Q: What does rev-vdW-DF2//r2SCAN+rVV10 give for borazine adsorbed on hydroxylated α-Al2O3(0001), with 15.3 bridging OH per nm² (coverage 0.73 per nm², intact) (remark: not checked against measurements)?
A: The energy of adsorption, negative when adsorption is favorable is -0.52 eV.

Task: estimate the HSE06-D3//r2SCAN+rVV10 result for SiMe3(NEt2) adsorbed on α-cristobalite SiO2(101) with 2.4 OSiMe3 and 2.4 OH per nm² (coverage 0.61 per nm², intact) (remark: not checked against measurements; one of several forms of this termination).
Answer: energy of adsorption, negative when adsorption is favorable -0.60 eV

Task: estimate the r2SCAN+rVV10 result for SiMe4 adsorbed on bare Si0.5Ge0.5(100), with buckled dimers (p(2×2)) (coverage 0.82 per nm², intact) (remark: this method missed its lab check; one random arrangement of the alloy).
Answer: energy of adsorption, negative when adsorption is favorable -0.48 eV

Q: What does r2SCAN+rVV10 give for AlMe3 adsorbed on Si(100)-(2×1), with one NH2 and one H on each dimer, and every NH2 on the same side of the row (coverage 0.85 per nm², intact) (remark: not checked against measurements; counts from the monomer, though the vapour can be largely dimers)?
A: The energy of adsorption, negative when adsorption is favorable is -1.36 eV.

Task: estimate the RPBE-D3//r2SCAN+rVV10 result for (benzene)(1,3-cyclohexadiene)ruthenium adsorbed on amorphous HfO2 with 6.7 OH per nm² (coverage 0.84 per nm², intact) (remark: not checked against measurements; one small patch, and a learned potential made the glass).
Answer: energy of adsorption, negative when adsorption is favorable -1.30 eV

Q: What does RPBE-D3//r2SCAN+rVV10 give for CoCp(CO)2 adsorbed on bare monoclinic ZrO2(-111) (coverage 0.75 per nm², intact) (remark: not checked against measurements)?
A: The energy of adsorption, negative when adsorption is favorable is -0.65 eV.

Q: What does RPBE//rev-vdW-DF2 give for CH3CHCH2 adsorbed on Mo/N-terminated β-Mo2N(001) (remark: the same calculation in rev-vdW-DF2 missed its lab check)?
A: The E_ad (negative = bound) is -0.19 eV and the E_form using CH4 gas and H2 gas as references is 2.85 eV.

Task: estimate the rev-vdW-DF2//r2SCAN+rVV10 result for SiH3/anatase-TiO2(101), clean surface (coverage 0.86 per nm², intact) (remark: not checked against measurements; a self-trapped state could be lower; the gap nearly closes, so it's sensitive to the cell and method).
Answer: energy of adsorption, negative when adsorption is favorable -2.63 eV

Q: What does ωB97M-V//r2SCAN+rVV10 give for β-phase Si3N4(0001) with 6.0 NH2 and 6.0 NH per square nanometre and C2H4 adsorbed on it (coverage 0.67 per nm², intact) (remark: not checked against measurements)?
A: The energy of adsorption, negative when adsorption is favorable is -0.23 eV.

Q: What does RPBE//rev-vdW-DF2 give for CH3C(CH2)OH adsorbed on Mo(110) (remark: the same calculation in rev-vdW-DF2 missed its lab check)?
A: The E_ad (negative = bound) is -0.69 eV and the ΔE_form with CH4, H2O and H2 gases as the energy reference is 3.03 eV.

Task: estimate the rev-vdW-DF2 result for HMe-amd adsorbed on Al-terminated RuAl(100) (HMe-amd: N,N'-dimethylacetamidine) (remark: this method missed its lab check).
Answer: E_ad (negative = bound) -1.97 eV and ΔE_form with CH4, NH3 and H2 gases as the energy reference 2.58 eV

Task: estimate the r2SCAN+rVV10//rev-vdW-DF2 result for Ru(acac)2(CO)2 adsorbed on Ru(10-15) (acac: acetylacetonate) (remark: the same calculation in rev-vdW-DF2 missed its lab check; some starts fell apart, so it may be short-lived).
Answer: E_ad (negative = bound) -4.19 eV and formation energy ΔE_f with respect to solid ruthenium and gaseous CH4, H2O and H2 12.01 eV

Task: estimate the HSE06-D3//r2SCAN+rVV10 result for aniline adsorbed on bare monoclinic WO3(001) (coverage 0.92 per nm², intact).
Answer: energy of adsorption, negative when adsorption is favorable -1.50 eV

Task: estimate the r2SCAN+rVV10//rev-vdW-DF2 result for SiH3Cl adsorbed on Si-terminated tetragonal MoSi2(112) precovered with 12.1 O per nm² (1.24 nm² cell) (remark: the same calculation in rev-vdW-DF2 missed its lab check on clean surfaces; the surface itself rearranges; the layer has a lower arrangement that the search missed; may include a further rebuilding of the surface).
Answer: E_ad (negative = bound) -0.58 eV

Q: What does r2SCAN+rVV10 give for HCOOH on the TiN(111) surface with a full monolayer of O substituting for the next N layer (coverage 1.08 per nm², intact) (remark: not checked against measurements; an idealized termination; at best metastable, as a reacted form is lower in r2SCAN+rVV10; a bond of the surface opens)?
A: The energy of adsorption, negative when adsorption is favorable is -0.69 eV.

Q: What does r2SCAN+rVV10 give for TiCl4 adsorbed on fluorinated bixbyite Y2O3(111), with 9.3 F per nm² (coverage 0.52 per nm², intact) (remark: not checked against measurements; one of several forms of this termination)?
A: The energy of adsorption, negative when adsorption is favorable is -2.49 eV.

Q: What does r2SCAN+rVV10 give for RuCp2 adsorbed on Co(0001), with a full layer of H in fcc hollows (coverage 1.19 per nm², intact) (remark: not checked against measurements)?
A: The energy of adsorption, negative when adsorption is favorable is -0.58 eV.

Q: What does ωB97M-V//r2SCAN+rVV10 give for SiMe2(NMe2)2 adsorbed on bare amorphous InGaZnO4 (coverage 0.86 per nm², intact) (remark: not checked against measurements; one small patch, and a learned potential made the glass)?
A: The energy of adsorption, negative when adsorption is favorable is -2.24 eV.

Task: estimate the optB88-vdW//rev-vdW-DF2 result for SiI2 adsorption on Si-terminated MnP-type RhSi(011), axes ordered b < a < c (remark: the same calculation in rev-vdW-DF2 missed its lab check; some starts fell apart, so it may be short-lived).
Answer: E_ad (negative = bound) -2.98 eV and ΔE_form with HI, SiH4 and H2 gases as the energy reference -3.10 eV

Q: What does RPBE//rev-vdW-DF2 give for cyclic surface species [CH(SiCl3)CHCHCHCH] on the Si termination of Mo3Si(110) (remark: the same calculation in rev-vdW-DF2 missed its lab check)?
A: The E_ad (negative = bound) is 0.46 eV and the formation energy referenced to gas-phase HCl, SiH4, CH4 and H2 is 4.97 eV.

Q: What does rev-vdW-DF2//r2SCAN+rVV10 give for HfCp(NMe2)3 adsorbed on a free monolayer of MoS2, with one top S in 16 missing (coverage 0.72 per nm², intact) (remark: not checked against measurements; the gap nearly closes, so it's sensitive to the cell and method)?
A: The energy of adsorption, negative when adsorption is favorable is -0.81 eV.

Q: What does RPBE//rev-vdW-DF2 give for CH3CHCH2 adsorbed on Rh(111) with a precoverage of 9.9 CO nm⁻² (1.01 nm² cell) (remark: the same calculation in rev-vdW-DF2 missed its lab check on clean surfaces)?
A: The E_ad (negative = bound) is 1.64 eV and the adsorption energy relative to that on the clean surface (positive = destabilized) is 1.93 eV.

Q: What does HSE06-D3//r2SCAN+rVV10 give for OH adsorbed on bare AlN(10-10) (coverage 1.08 per nm², intact) (remark: not checked against measurements)?
A: The energy of adsorption, negative when adsorption is favorable is -3.39 eV.